Calculated properties

| Compound | Symmetry | Functional | Remark | Highest-frequency Γ mode without LO–TO splitting [cm^-1] |
|---|---|---|---|---|
| trigonal RuMo<sub>4</sub>Ni | P3m1, No. 156 | SevenNet-0 (machine-learned potential) | without LO-TO splitting | 237 |
| rhombohedral SrGeBr<sub>6</sub> | R-3m, No. 166 | PET-MAD-S 1.6 (machine-learned potential) | without LO-TO splitting | 223 |
| orthorhombic Ba<sub>4</sub>NiNbO<sub>8</sub> | Cmmm, No. 65 | SevenNet-0 (machine-learned potential) | without LO-TO splitting | 685 |
| trigonal RbPtO<sub>6</sub>I | P312, No. 149 | MACE-MPA-0 (machine-learned potential) | without LO-TO splitting | 589 |